Calculated properties

[DFT-HSE06] Ba2CuSi2O7 (space group P-421m), at 2 GPa: total magnetic moment per atom = 0.1 μB/atom
[GAM] Cu2CrGeSe4 (space group Pmn21): total magnetic moment per atom = 0.5 μB/atom
[DFT-PBEsol] Fe₂WCSn (space group P4/mmm, no. 123), biaxially strained by +2% in the (001) plane: total magnetic moment per atom = 0.7 μB/atom
[AM05] Lu₂CrAlO₆ (space group P4/mmm, no. 123) (remark: not the ground state): total magnetic moment per atom = 0.3 μB/atom
[DFT-r2SCAN] Sc₂MnCuIn₄ (space group Amm2, no. 38): total magnetic moment per atom = 0.4 μB/atom
[BEEF-vdW] LaCr₂Si₂ (space group I4/mmm, no. 139): total magnetic moment per atom = 0.0 μB/atom
[DFT-HSE06] pyrochlore Y₂Mo₂O₇, +1.6% uniaxial strain parallel to [001]: total magnetic moment per atom = 0.4 μB/atom
[DFT-HSE06] NiBeZn₂S₄ (space group I4̄2m, no. 121): total magnetic moment per atom = 0.2 μB/atom
[HSE12s] Mn₃IrRhSe₈ (space group Cm, no. 8) (remark: not the ground state): total magnetic moment per atom = 0.8 μB/atom
[DFT-PBEsol] Ba₂RhZnSe₆ (space group Fm3̄m, no. 225): total magnetic moment per atom = 0.2 μB/atom
[r2SCAN+D3(BJ)] MoZrV2Se8 (space group P2/m), at 1 GPa: total magnetic moment per atom = 0.3 μB/atom
[DFT-PBEsol] EuHCl (space group P4/nmm, no. 129), +0.5% uniaxial strain parallel to [110]: total magnetic moment per atom = 2.3 μB/atom
[HSEsol] Ru₂CoNi₂Al₃ (space group R3m, no. 160) (remark: doubtful: the run may have ended in a false, metastable or unconverged electronic or spin state): total magnetic moment per atom = 0.4 μB/atom
[DFT-HSE06] RbErS₂ (space group R3̄m, no. 166), -1% uniaxial strain parallel to [11̄00]: total magnetic moment per atom = 0.8 μB/atom
[HISS] MnFe₅Ga₄ (space group P4/mmm, no. 123) (remark: doubtful: it relaxed to a cell whose proportions differ from the given one's by over 8%): total magnetic moment per atom = 1.9 μB/atom
[DFT-PBEsol] Mn6FeGaO2 (space group Fm-3m) (remark: doubtful: the run may have ended in a false, metastable or unconverged electronic or spin state): total magnetic moment per atom = 1.9 μB/atom